Computed values

Formula	Functional	Effective mass of electrons [m_e]	measured
monoclinic arsenic telluride	r2SCAN+rVV10	0.19	electron mass 0.36 m_e (300 K)